Computed values

When a pair made of Ba at the Hf position and Zr at the Hf position (Ba_Hf–Zr_Hf) in monoclinic HfO2 is calculated with r²SCAN (remark: the host may rearrange around Ba_Hf–Zr_Hf(0)), the metastable (-1/0) CTL above the VBM is 0.70 eV.

We ran r²SCAN on the neutral Sn vacancy (V_Sn) in SnMg2SiN4 (space group I-42m, #121) (Sn-rich) and found that its defect formation energy (no ionic relaxation) is 7.89 eV and its variation of the total magnetic moment is 0.0 μB.

When CdMg2O3 (33-1) (space group Cc, #9) (terminated by O over Mg2CdO, from the bulk band edges) is calculated with HSE06, the electron affinity χ is 3.4 eV.

We ran HSE06 on a random alloy of Cu2HgSiSe2S2 (space group Pmn21) and found that its calculated bandgap energy is 1.3 eV.

We ran r2SCAN+rVV10 on HgRbSbSe3 (001) (space group P21/c, #14) (terminated by Hg over Se) and found that its tensile surface stress τ averaged over in-plane directions is 0.2 N/m.

When Ca2YW2O12As (001) (space group I41/a, #88) (terminated by 2 O over Ca, from the bulk band edges) is calculated with HSE06, the VBM depth below vacuum is 8.5 eV.

We ran r²SCAN on WCuBa2O6 (101) (space group I4/mmm, #139) (terminated by half a layer of Cu over BaO2) and found that its occupied surface-state energy relative to the VBM is 0.13 eV, its E_CBM − ESS (lowest unoccupied surface state) is 0.72 eV and its tensile surface stress τ averaged over in-plane directions is -0.5 N/m.

We ran HSE06 on CrMgO4 (112) (space group Cmcm, #63) (terminated by O over O, from the bulk band edges) and found that its electron affinity χ is 5.3 eV.

We ran HSE06 on a H interstitial defect (H_i) in Rb2Bi2Se3O9F2 (space group Cm, #8) and found that its (-1/+1) CTL above the VBM is 3.06 eV and its (-1/+1) CTL below the CBM is 1.46 eV.

When a pair made of Al at the Hf position and Sr at the Hf position (Al_Hf–Sr_Hf) in ZrHfO4 (space group Pc, #7) (modeled as an ordered alloy) is calculated with HSE06 (remark: shallow levels aren't counted), the most negative thermodynamically stable charge state is -3 e.

When the (0001) surface of W3Se2S4 (space group P3m1) (ending in S over W, S and Se, from the bulk band edges) is calculated with HSE06, the electron affinity χ is 4.1 eV.

We ran r2SCAN+rVV10 on In3Se2 (010) (space group Fdd2, #43) (terminated by In over Se) and found that its outward displacement of the outermost In atoms relative to the slab centre is -0.99 Å.

We ran r²SCAN on the (010) surface of TiPd3Al (space group Cmcm) (ending in 2 Pd over TiAl) and found that its tensile surface stress τ averaged over in-plane directions is 3.9 N/m.

We ran r2SCAN+rVV10 with HSE06 band edges on the Cd self-interstitial (Cd_i) in CdMgTe2 (space group P-4m2, #115) (remark: further charges may be stable) and found that its full width at half maximum of the emission band at 300 K for hole capture at charge +1 is 0.31 eV.

When ZnCd2Hg2Te5 (space group I-4m2, #119) is calculated with r2SCAN+rVV10, the calculated minimum direct energy gap is 0.46 eV and the calculated band-gap energy (incl. SOC) is 0.22 eV.

We ran r2SCAN+rVV10 with HSE06 band edges on the S vacancy (V_S) in PdGeSeS2 (space group C2/m, #12) (Wyckoff position 4i (0.13, 0, 0.96)) and found that its full width at half maximum of the emission band at 300 K for hole capture at charge -1 is 0.27 eV.